Task: estimate the DLPNO-CCSD(T)/CBS//B3LYP-D4 plus ωB97M-V/SMD solvation with no outer waters result for the aqueous half-reaction [TeOF5]⁻ + 2 H⁺ + 2 e⁻ ⇌ [TeF5]⁻ + H2O (remark: the same calculation in ωB97M-V/SMD missed its lab check; the method's mean absolute error on like measurements is 0.29 V).
Answer: standard electrode potential vs SHE 1.27 V

Q: What does transition-state theory on HSE06-D3(BJ)//r²SCAN+rVV10 give for RuO4 adsorbed on a full inhibitor layer of (dimethylamino)trimethylsilane (bound by SiMe3(NMe2) + H* → SiC3H9* + C2H7N; 0.7 per nm²) on methylated a-SiO2 (SiOCH model) with 2.8 Si-CH3 and 1.4 OH per nm² (lateral cell area 1.45 nm², under 10 Pa of gas) (remark: not checked against measurements; one patch of a glass that a learned potential made; the slab may have a lower form; with estimated vibrations)?
A: The log₁₀ of the equilibrium fractional surface coverage of the undissociated molecule at 250 °C, reactions excluded is -5.6.

Q: What does r²SCAN molecular dynamics give for one impact of a neutral 5 eV Cl atom on bare m-HfO2(-111) surface (incident along the normal, aimed at a point 0.1 Å from the highest Hf atom, on a line that passes 1.69 Å from O at the top and 0.10 Å from Hf 0.9 Å below the top, slab at 0 K) (remark: one trajectory, not a mean)?
A: The maximum Cl penetration depth (measured from the highest target atom, negative above it) is -0.94 angstrom, the shortest distance reached between the projectile and any hafnium atom is 1.86 angstrom, the shortest distance reached between the projectile and any oxygen atom is 2.01 angstrom, the energy of the most energetic O recoil in the target is 0.52 eV and the energy of the most energetic Hf recoil in the target is 2.12 eV.

Q: What does LAK on r²SCAN geometries give for a Ga atom (bonded to 4 O; 3.77 Å from the defect) at an O vacancy holding two H (charge +2; as one H on metal and a hydroxyl; the missing O was bonded to 2 In and 1 Zn; nearest metals In at 1.9 Å, Zn at 2.3 Å, In at 2.6 Å, Ga at 2.9 Å and Ga at 3.3 Å) in amorphous In-Ga-Zn oxide (In:Ga:Zn = 3:2:1) (remark: such values missed their lab check; a learned potential made the glass)?
A: The ⁷¹Ga quadrupole coupling C_Q (eQV_zz/h) is -15.5 MHz.

Task: estimate the transition-state theory on optB88-vdW//r²SCAN+rVV10 result for the reaction [C4H9O3P]H* + Ru(EtCp)(dmpd) → [C4H9O3P]Ru(EtCp)* + Hdmpd (Ru(EtCp)(dmpd) = (2,4-dimethylpentadienyl)(ethylcyclopentadienyl)ruthenium) at a full inhibitor layer of butylphosphonic acid (bound by BuPO3H2 → PC4H10O3* + ½ H2; 5.6 per nm²), less one molecule per cell, on clean TiN(100) (lateral cell area 1.78 nm², under 10 Pa of gas) (remark: not checked against measurements; from a constrained structure, not a true saddle; the final products' energy is unknown; with estimated vibrations).
Answer: common logarithm of the net per-site reaction rate in s⁻¹ at 150 °C, competition from other reactions ignored -43.3, common logarithm of the net per-site reaction rate in s⁻¹ at 250 °C, competition from other reactions ignored -35.3 and common logarithm of the net per-site reaction rate in s⁻¹ at 350 °C, competition from other reactions ignored -29.9

Q: What does HSE06 on r²SCAN+rVV10 geometries give for P21/c HfO2 with 6.25% of the cations replaced by Ce (epitaxial constraint: polar phase (001), biaxial strain 0%, orientation of lowest energy for this phase, 1 SQS, Hf30Ce2O64) (remark: not checked against measurements)?
A: The total energy difference with respect to the Pca2_1 ferroelectric film is -43.9 meV per formula unit.

Q: What does r²SCAN+rVV10 give for monoclinic (P21/c) ZrO2 with Sr on 3.12% of the cation sites and compensating vacancies on 1.56% of the O sites (clamped to the polar phase's (001) plane at +2% biaxial strain, in its own lowest orientation, one quasi-random Zr31SrO63 cell) (remark: not checked against measurements)?
A: The total energy difference with respect to the Pca2_1 ferroelectric film is -50.5 meV per formula unit.

Q: What does RPBE//rev-vdW-DF2 give for the cyclic fragment cyclo[C(CH2CH3)(SiH3)CHCHCHCH] on the Si-terminated IrSi(011) slab (cell axes b < a < c) (remark: the same calculation in rev-vdW-DF2 missed its lab check)?
A: The ΔE_ads (negative for stable adsorption) is -0.12 eV and the ΔEf (vs. CH4(g), SiH4(g), H2(g)) is 8.20 eV.

Q: What does r²SCAN+rVV10//rev-vdW-DF2 give for the sublimation 1/2 Cu2(iPr-guan)2(s) → CuC9H20N3(g) (molecular C2221 phase with a 2-formula-unit primitive cell) (remark: the same calculation in rev-vdW-DF2 missed its lab check on differences between like compounds)?
A: The sublimation energy at 0 K without ZPE is 311.2 kJ mol⁻¹ and the enthalpy of sublimation at 298 K is 304.5 kJ mol⁻¹.

Task: estimate the ωB97M-V//ωB97X-D3(BJ) result for dissociative electron capture by MoCl3(NH2) in the gas phase giving MoCl3 + NH2⁻ (remark: not checked against measurements).
Answer: 0 K thermochemical threshold energy 2.34 eV

Task: estimate the r²SCAN+rVV10 result for monolayer puckered GeS (free-standing) containing Zn_Ge.
Answer: stable charge state at midgap Fermi level 0.00 e

Q: What does optB88-vdW//rev-vdW-DF2 give for scission of surface-bound CCCCC into surface-bound CCC and C2 on Mo(110) (remark: not checked against measurements)?
A: The reaction energy with each species adsorbed separately is -0.93 eV.

Q: What does DD-PBE0 give for H_i defect in amorphous In-Ga-Zn oxide, cation ratio In:Ga:Zn = 2:3:1 (simulation cell of 174 atoms, sample ID 2, Fermi level at the conduction band bottom, energies vs. ½H2) (remark: a learned potential made the glass; the activation energy is too high, to judge by measurements)?
A: The combined formation (lowest) and long-range migration energy, E_f + Eb, in the +1 charge state is 0.55 eV.

Task: estimate the rev-vdW-DF2 result for Br(ads) on bare Rh(111), atomic adsorption (surface coverage 1.01 /nm²).
Answer: shortest Br(adsorbate)-Rh(surface) bond length 2.54 angstrom

Q: What does r²SCAN on r²SCAN+rVV10 geometries give for a C atom (bonded to 3 H and Si; one of 2 alike) of intact adsorbed SiMe2(NMe2)2 on bare Ir(111) (coverage 0.98 per nm²) (remark: the hole is probably overscreened in this small cell)?
A: The Bader atomic charge q(C) in the core-hole final state, hole charge counted is -1.45 e and the gain in QTAIM electron population of the adsorbate due to the core hole (exaggerates the charge transfer) is 0.43.

Task: estimate the r²SCAN + Boltzmann transport with a constant relaxation time result for SrPd2P2 (I4/mmm, No. 139) (DFT-r2SCAN optimised crystal structure) (remark: this method missed its lab check on Hall coefficients for a constant mean free path; the mean Hall coefficient's sign depends on the scattering that is assumed).
Answer: ordinary low-field Hall coefficient RH for B ∥ a at 295 K (negative for electrons) -0.423 ×10⁻¹⁰ m³/C, 295 K low-field ordinary Hall coefficient (B along c, electrons negative, holes positive) 0.306 ×10⁻¹⁰ m³/C and direction-averaged ordinary low-field Hall coefficient RH at 295 K (negative for electrons) -0.180 ×10⁻¹⁰ m³/C